an N dangling bond (backed by three Ga) with added H near the interface of Al2SiO5 on GaN(0001) (in the GaN, 1.3 Å away from interface 2 with Al2SiO5, nitrogen face (000-1)) was studied in HSE06 (remark: one site in one model), where its net spin moment (charge state 0) equals 0.00 μB.
the elementary step Sc(CH3CH(CH2)CH3)I2* + H* → ScI2* + CH3CH(CH3)CH3* over Al3Sc(111) with mixed Al/Sc termination was studied in RPBE//rev-vdW-DF2 (remark: this method puts whole depositions too far uphill), where its reaction energy (each species adsorbed separately) equals -0.31 eV.